Calculated properties

At the r²SCAN ΔSCF on HSE06 geometries level, a Ga atom (bonded to 4 O at 1.79 to 1.89 Å; 2.5 Å from the defect's centre; 0.7 Å into the amorphous In3GaZn2O8 from the interface) at an O vacancy with added H (charge +3; 2.2 Å into the amorphous In3GaZn2O8 from the interface) in a stack of bilayer of a-Al2O3 on top of a-In3GaZn2O8 (remark: atoms' shifts narrowly missed their lab check; one small model of the interface; includes a wider rearrangement of the stack; atoms move off their sites; the passivant doesn't stay bonded at the defect) shows a core-level Ga 2p binding-energy shift (relative to the same atom without the defect) of 0.75 eV.
At the rev-vdW-DF2 level, the reaction Ni(dmap)* → Ni(CH3N(CH3)CH2C(CH3)O)* + H* on Ni/Si-terminated NiSi(010) (axes b < a < c) (dmap: 1-dimethylamino-2-propoxide) (remark: this method missed its lab check; the barrier may be too low, as DFT didn't follow the whole path) shows an activation barrier from the adsorbed reactant of 1.50 eV.
At the r²SCAN on r²SCAN+rVV10 geometries level, an O atom (bonded to C and Hf, and to Ru of the surface; one of 3 alike) of intact adsorbed Hf(OMe)4 on pristine Ru(0001) (surface concentration Γ = 0.99 nm⁻²) shows a Bader charge of O (ground state) of -1.19 e, a Bader charge of O (with the core hole, counting its charge) of -0.74 e, an adsorbate's gain of Bader electrons with the core hole (which overstates the charge transfer) of 0.55 and a range of the initial-state O 1s shifts over the like atoms (highest less lowest) of 0.30 eV.
At the HSE06-D3//r²SCAN+rVV10 level, AlMe2Cl on the (111) face of bare Cu2O (not dissociated, surface concentration 0.81E14 cm-2) (remark: not checked against measurements; counts from the monomer, though the vapour can be largely dimers; the surface is metastable, as it has a lower form; at best metastable, as a reacted form is lower in r2SCAN+rVV10) shows an adsorption energy (negative if bound) of -3.25 eV.
At the r²SCAN+rVV10 level, bis(cyclopentadienyl)dihydridomolybdenum adsorbed on amorphous MoO3 with 4.1 OH per nm² (a model of molybdenum's native oxide) (1.46 nm² cell) (remark: one patch of a glass that a learned potential made) shows a change in the cell's dipole moment on adsorption (positive if its positive end points outward) of 1.60 e Å, a zero-point correction to the adsorption energy of 0.17 eV and a harmonic entropy of adsorption (250 °C, 1 bar) of -204 J/(mol K).
At the scalar-relativistic ωB97M-V level, the Li–In pair (neutral atoms, isolated) (most stable electronic state found within the spin-unrestricted approach) (remark: unlike r2SCAN's) shows a net number of unpaired spins (2.4 Å apart) of 0.00.
According to HSE06 on r²SCAN geometries, an In atom (neighbours O at 2.12, 2.13, 2.18, 2.55 and 2.57 Å; H at 1.77 Å; nearest metal Ga at 3.31 Å; 1.77 Å from the defect) at an O vacancy holding one H (charge 0; as H on metal; the missing O was bonded to 1 In, 1 Ga and 2 Zn; nearest metals Ga at 1.8 Å, Zn at 2.1 Å, In at 2.4 Å, Zn at 2.5 Å and Ga at 3.5 Å) in amorphous InGaZnO4 quenched at 3 K/ps (remark: a learned potential made the glass; it may ionize in a larger cell; this form is never the stable one in HSE06) has a net s spin on the atom (in its PAW sphere) of 0.007 electrons, a net p spin on the atom (in its PAW sphere) of 0.007 electrons and a net d spin on the atom (in its PAW sphere) of 0.002 electrons.
According to ωB97X-D3(BJ), gaseous WCl3Br2⁺ (singlet, cation of: dibromotrichlorotungsten) has a Hirshfeld charge on the W atom of 0.59 e, a least positive Hirshfeld charge on one Cl atom of 0.02 e, a most positive Hirshfeld charge on one Cl atom of 0.07 e and a Hirshfeld charge on each Br atom of 0.15 e.